DFT results

Formula	Space group	System	Theory	Remark	Result
InGaZnO$_4$ (IGZO)	P2/m, monoclinic	$\mathrm{Sb_{Ga}}$ defect, Ga and Zn ordered in rows, charge +1, spin 1/2, about Cs symmetry, nucleus: O with 1 Sb at 2.02 Å and 3 In at 2.25 to 2.27 Å, 2.02 Å from the atom with the most spin	HSE06	this charge is never the stable one	net p spin on the atom (in its PAW sphere) 0.072 electrons
bulk cubic (Fm-3m) HfO2	-	-	r²SCAN+rVV10	not checked against measurements	volume per cation 32.00 Å³; energy relative to the bulk monoclinic (P21/c) phase 203.1 meV per cation
rock-salt HfC	Fm-3m	-	r²SCAN+rVV10//rev-vdW-DF2	not checked against measurements	harmonic enthalpy of formation at 298 K -1.150 eV/atom
a-SiO$_2$ with a surface OH coverage of 4.1 per nm²	-	tetrakis(dimethylamido)molybdenum adsorbed on a full inhibitor layer of (dimethylamino)trimethylsilane (bound by SiMe3(NMe2) + H* → SiC3H9* + C2H7N; 2.8 per nm²), 1.45 nm² slab cell, gas phase at 10 Pa	transition-state theory on r²SCAN+rVV10	not checked against measurements; one patch of a glass that a learned potential made; the slab has a lower form; with estimated vibrations	log10 of the equilibrium fractional coverage by the intact molecule, ignoring reactions (250 °C) -10.7
the reaction CO2* → CO* + O* on Si-terminated tetragonal MoSi2(112) precovered with 12.1 O per nm²	-	1.24 nm² cell	optB88-vdW//rev-vdW-DF2	not checked against measurements; the surface itself rearranges; the layer rearranges into a higher form than its reference, and a lower one may exist; the layer has a lower arrangement that the search missed; may include a further rebuilding of the surface	reaction energy (each species adsorbed separately) -0.29 eV
gas-phase reaction Ni(MeCp)2 + HF → Ni(MeCp)F + MeCpH	-	-	transition-state theory on ωB97M-V//PBE0-D3(BJ)	not checked against measurements; the barrier from the reactants' complex may be much higher	log10 of the rate per molecule in s⁻¹ under 100 Pa of the co-reactant (200 °C) -3.4; log10 of the rate per molecule in s⁻¹ under 100 Pa of the co-reactant (300 °C) -2.3; log10 of the rate per molecule in s⁻¹ under 100 Pa of the co-reactant (400 °C) -1.5
SiO$_2$ on the Si$_3$N$_4$ substrate	-	N atom (bonded to 1 H at 1.01 Å and 2 Si at 1.67 to 1.68 Å; 6.7 Å into the amorphous Si3N4 from the interface) in a stack	HSE06 ΔSCF	atoms' shifts narrowly missed their lab check; one small model of the interface	core-level N 1s binding-energy shift (relative to the mean line inside the amorphous Si3N4) -0.02 eV
amorphous Ta2O5 with 4.7 OH per nm²	-	H2 adsorbed on a full inhibitor layer of acetylacetone (enol) (bound by Hacac + OH* → C5H7O2* + H2O; 3.1 per nm²), 1.27 nm² cell	r²SCAN+rVV10	this method missed its lab check on layers' densities and losses; one patch of a glass that a learned potential made; the slab has a lower form	molecular adsorption energy (negative if bound) -0.10 eV
abstraction RhCl(PF₃)₂(g) + SiCl₃(g) → Rh(PF₃)₂(g) + SiCl₄(g)	-	-	ωB97X-D3(BJ)	-	Rh-Cl distance (reacting bond in the first reactant) 2.26 Å; Rh-Cl Mayer bond order (reacting bond in the first reactant) 0.86; Hirshfeld charge on the Rh in the first reactant 0.13 e
Mo(110) (clean surface)	-	reaction H2 → H* + H*, cell footprint 1.12 nm²	rev-vdW-DF2//r²SCAN+rVV10	not checked against measurements	reaction energy (from the separated reactants to the adsorbed products) -1.41 eV
amorphous multicomponent oxide with In, Ga and Zn cations in a mole ratio of 1:1:2	-	O atom (bonded to 3 In and 1 Zn; 2.14 Å from the defect) at an O vacancy (charge +2; the missing O was bonded to 3 In and 1 Zn; nearest metals In at 2.1 Å, In at 2.2 Å, Zn at 2.4 Å, In at 2.8 Å and Zn at 3.5 Å)	HSE06 on r²SCAN geometries	such values missed their lab check; a learned potential made the glass; includes a lasting rearrangement of the glass	quadrupole coupling C_Q of ¹⁷O 1.43 MHz
C–F bond cleavage in chemisorbed CF, leaving C and F adatoms on Rh(111)	-	-	RPBE//rev-vdW-DF2	not checked against measurements	reaction energy (each species adsorbed separately) 0.61 eV
iron grain-boundary diffusion along the CSL Σ5 (210)[001] symmetric tilt boundary in face-centred cubic copper	-	-	RPBE	the same calculation in r2SCAN missed its lab check	energy of the substitutional Fe above the most stable state of Fe there 0.00 eV; energy of the pair of substitutional Fe and a vacancy on Cu sites above the most stable state of Fe there 0.34 eV; energy of the Fe interstitial or interstitialcy above the most stable state of Fe there 0.23 eV
rock-salt TaC	Fm-3m	interstitial O, in the lowest form on its migration path	r2SCAN	not checked against measurements	lowest principal value of the elastic dipole (positive if it expands the crystal) 20.6 eV; middle principal value of the elastic dipole (positive if it expands the crystal) 20.6 eV; highest principal value of the elastic dipole (positive if it expands the crystal) 28.4 eV
the aqueous conversion of [La(OH)3(H2O)4] (roughly pentagonal bipyramidal, singlet) to [La(OH)3(H2O)] (tetrahedral, singlet)	-	balanced by liquid water	ωB97M-V/SMD//B3LYP-D4 with no outer waters	not checked against measurements	standard Gibbs energy change at 25 °C -22.6 kJ/mol
bilayer SnSe$_2$ (antiparallel, AbC AcB stacking)	-	site order bottom to top, uppercase = anion, symmetric double-gate doping, T$_{el}$ = 300 K, fixed ions	rev-vdW-DF2 with spin-orbit coupling	not checked against measurements; rough if the carriers fill a light pocket	Fermi level minus the valence band maximum with 3×10¹³ holes per cm² -13 meV; Fermi level minus the valence band maximum with 1×10¹³ holes per cm² 19 meV; Fermi level minus the valence band maximum with 0.3×10¹³ holes per cm² 52 meV; Fermi level minus the conduction band minimum with 0.3×10¹³ electrons per cm² -37 meV; Fermi level minus the conduction band minimum with 1×10¹³ electrons per cm² 3 meV; Fermi level minus the conduction band minimum with 3×10¹³ electrons per cm² 60 meV